{"compound": "monoclinic HfO2", "space_group": "P21/c", "system": "C on O's site next to a vacancy of O, on the O site with 4 Hf neighbours at a mean 2.20 Å and the O site with 3 Hf neighbours at a mean 2.08 Å, net spin 1 μB at charge +1 and 0 μB at charge 0", "method": "DD-r²SCAN", "remark": "one charge is never the lowest (negative U); such values missed their lab check", "E_rel (q = +1, from the q = 0 geometry) [eV]": 1.04, "Huang–Rhys factor for lattice relaxation after the charge-state change 0 → +1, evaluated in charge state +1": 33, "1D effective phonon energy ħΩ, charge +1, +1/0 CCD [meV]": 26, "E_rel (q = 0, from the q = +1 geometry) [eV]": 1.09, "Huang–Rhys factor for lattice relaxation after the charge-state change +1 → 0, evaluated in charge state 0": 32, "1D effective phonon energy ħΩ, charge 0, +1/0 CCD [meV]": 28}
{"compound": "hydrogenated amorphous silicon, with 10% H (modelled as H12Si108)", "system": "reaction Si-H + NH3 → Si-NH2 + H2 of one molecule with one Si-H bond, at one 1.5 Å bond picked for a low transition state, with the attacked Si bonded to H at 1.50, Si at 2.32, Si at 2.36 and Si at 2.37 Å, and the leaving H to 1 Si", "method": "PBE0-D3(BJ) on r²SCAN+rVV10 geometries", "remark": "barely checked against measurements; a learned potential made the glass; probably about 0.2 eV too low, to judge by coupled cluster on molecules; the highest of 2 saddles", "Ea (from the molecule's lowest state next to the bond) [eV]": 0.72}
{"compound": "NbAl3", "space_group": "I4/mmm", "system": "D022 structure, in uniaxial strain normal to (001), lateral lattice held", "method": "r2SCAN meta-GGA", "remark": "not checked against measurements; approximate; only a few wavevectors were tested", "true stress at the onset of the first instability (soft phonon mode) [GPa]": 29.4, "critical engineering tensile strain εc for the first lattice instability [%]": 16.6}
{"compound": "non-crystalline HfSiO4", "system": "reaction Si-O + HBr → Si-Br + H-O of one molecule with one Si-O bond, for one representative 1.62 Å Si–O bond, attacked Si coordinated by 4 O, leaving O by 2 Si, Si–O–Si angle 138°", "method": "PBE0-D3(BJ) on r²SCAN+rVV10 geometries", "remark": "a learned potential made the glass", "theoretical electronic gap of the cell at k = 0 before the gas molecule enters [eV]": 6.57, "theoretical HOMO–LUMO gap of the reactant-complex cell at Γ [eV]": 5.38, "theoretical Γ-point band gap of the cell at the transition state [eV]": 4.76, "theoretical Γ–Γ gap of the periodic cell in the product configuration [eV]": 5.96}
{"compound": "wurtzite ZnO", "space_group": "P63mc", "system": "Al on Zn's site next to N on O's site, in its lowest form at each charge", "method": "HSE06 hybrid DFT", "remark": "not checked against measurements", "relaxation volume of the defect with charge 0 [Å^3]": -3.5, "formation energy sensitivity to equibiaxial tensile strain in the (001) plane for the defect with charge 0, ∂E_form/∂ε [meV/%]": 35, "rate of change of the formation energy with uniaxial-stress tensile strain along [100], q = 0, lowest value over orientations [meV/%]": 9, "strain derivative of the defect formation energy for uniaxial stress along [100] (tensile strain positive), charge state 0, maximum over defect orientations [meV/%]": 11}
{"compound": "a single Ni adatom at an A step (with a square microfacet) of Os(0001)", "method": "r²SCAN+rVV10", "d(Os)_min at the bottom of the step [Å]": 2.44, "net Bader charge at the bottom of the step [e]": 0.09, "Hirshfeld local magnetic moment magnitude at the bottom of the step [μ_B]": 0.01}
{"compound": "(10-10) surface of GaN with one NH2 group bonded to each outermost gallium and one hydrogen atom to each outermost nitrogen", "system": "band of the antisymmetric C-H stretch of CH3 bonded to Si (6 modes per cell) at the reacting site after the step N-H* + SiMe3(NMe2) → N-SiMe3* + HNMe2, computational cell 1.0 nm² in area", "method": "rev-vdW-DF2", "remark": "not checked against measurements; the product may have lower forms", "IR band intensity per simulation cell (electric field along the surface normal) [km/mol]": 19}
{"compound": "amorphous In-Ga-Zn-O (In:Ga:Zn = 2:1:1)", "system": "In atom (with a share of the trapped electrons; neighbours O at 2.13, 2.18, 2.23 and 2.28 Å; H at 2.10 Å; nearest metal In at 3.02 Å; 1.98 Å from the defect) at an O vacancy holding one H (charge -1; as H on metal; the missing O was bonded to 2 In and 1 Ga; nearest metals In at 2.0 Å, In at 2.1 Å, Ga at 2.1 Å, Zn at 2.7 Å and Zn at 3.2 Å)", "method": "HSE06 on r²SCAN geometries", "remark": "such values missed their lab check, which had only other elements; a learned potential made the glass; it may ionize in a larger cell; metals trap two of the electrons, and in HSE06 such forms are almost never as stable as charge +1", "quadrupole coupling constant C_Q of ¹¹⁵In [MHz]": 213, "asymmetry parameter η of the electric field gradient tensor": 0.27}
{"compound": "clean Rh(111) single-crystal surface", "system": "ordered monolayer of the carboxylic acid C8H8O2 (R-COOH → RCOO* + ½ H2, R = benzyl)", "method": "optB88-vdW on rev-vdW-DF2 geometries", "remark": "this kind of calculation missed its lab check", "surface density that minimises the energy per adsorbed molecule (3.22, 4.02 and 4.6 compared) [molecules/nm²]": 4.02}
{"compound": "Langmuir–Hinshelwood step MoCl4* + Si* → MoCl3* + SiCl* on the (321) surface of Mo precovered with 5.4 Si per nm²", "system": "slab area 1.11 × 10⁻¹⁴ cm² per cell", "method": "rev-vdW-DF2", "remark": "this method missed its lab check on clean surfaces' barriers", "transition-state energy relative to that on the clean surface, both referenced to the gas phase [eV]": 2.17}
{"compound": "non-crystalline TiSi2O6", "system": "one Xe atom, energetically preferred site in one glass model, centered 3.15 Å from the nearest atom of the unperturbed network, closest approach Xe–O at 3.36 Å", "method": "PBE0-D3(BJ) on r²SCAN+rVV10 geometries", "remark": "not checked against measurements; a learned potential made the glass; bonds of the glass change", "incorporation energy E_inc (free-gas reference, negative means bound) [eV]": -0.27}
{"compound": "amorphous Si36O75H6 cell representing SiO2 with one OH per six silicon atoms", "system": "reaction Si-OH + CH3OH → Si-OCH3 + H2O of one molecule with one Si-OH bond, reaction at Si in 4-fold O coordination, cleaving a representative 1.61 Å bond to O that links 1 H and 1 Si at an angle of 122°", "method": "transition-state theory on r²SCAN+rVV10", "remark": "not checked against measurements; the glass is a bond-switching model; the highest of 2 saddles; no tunnelling or back reaction", "log10(A/s⁻¹) at 25 °C (ZPE term included in A)": 12.0, "log10(k/s⁻¹) at 400 °C, with the molecule already next to the bond": 3.0, "reaction rate per bond at 400 °C in equilibrium with a gas reservoir at 1 bar (log10 of the value in s⁻¹)": -5.2, "log10(A/s⁻¹) at 400 °C (ZPE term included in A)": 12.1, "log10(k/s⁻¹) at 900 °C, with the molecule already next to the bond": 6.9, "reaction rate per bond at 900 °C in equilibrium with a gas reservoir at 1 bar (log10 of the value in s⁻¹)": -1.4}
{"compound": "P21/c monoclinic Hf0.5Zr0.5O2 with cation-site Gd (12.5%) and anion-site F (6.25%)", "system": "zero stress, one Hf14Zr14Gd4O60F4 special quasirandom structure (SQS)", "method": "DFT-LDA", "remark": "not checked against measurements", "shortest axis of the pseudocubic unit cell [Å]": 5.137, "intermediate pseudocubic lattice parameter [Å]": 5.188, "max(apc, bpc, cpc) [Å]": 5.280}
{"compound": "Si0.5Ge0.5(100)(2×1) with one Cl per dimer atom", "system": "etch step (*Si)SiCl3 + Cl(g) → *Si• + SiCl4(g) (Cl• breaking the last Si-Si back bond; once the site has reacted with 2 Cl2), starting site geometry: one Si bound to Cl (2.05 Å), Cl (2.06 Å), Cl (2.06 Å) and Si (2.46 Å), cell area: 1.22 nm²", "method": "transition-state theory on HSE06-D3(BJ)//r²SCAN+rVV10", "remark": "this method missed its lab check on barriers; includes the strain of a crowded layer; one random arrangement of the alloy; semilocal DFT tends to lower or remove radicals' barriers; without the halogen atom's spin-orbit coupling", "log10 of the pseudo-first-order rate constant in s⁻¹ per free site, from the gas at 1 Torr and 25 °C": -0.3, "log10 of the pseudo-first-order rate constant in s⁻¹ per free site, from the gas at 1 Torr and 250 °C": 1.7, "log10 of the pseudo-first-order rate constant in s⁻¹ per free site, from the gas at 1 Torr and 600 °C": 2.7}
{"compound": "Si monovacancy near the interface between Al2O3 and Si(001)", "system": "1.8 Å into the Si from interface 2, the lower (001) face of Si against Al2O3, at a site bonded to 4 Si", "method": "HSE06 hybrid DFT", "remark": "one site in one model", "total spin magnetization in charge state +2 [μ_B]": 0.00, "shortest distance between Si atoms on opposite sides of the vacancy, charge state +2 [Å]": 2.40}
{"compound": "β-Ga2O3", "space_group": "C2/m", "system": "Ca on Ga's site next to Li on Ga's site, in its lowest form at each charge", "method": "DD-r²SCAN", "remark": "not checked against measurements", "charge-state transition level (1−/2−) referenced to the VBM [eV]": 2.61, "linear pressure coefficient of ε(-1/-2) − E_VBM [meV/GPa]": 13, "d(EC − ET)/dp, -1/-2 level [meV/GPa]": 32}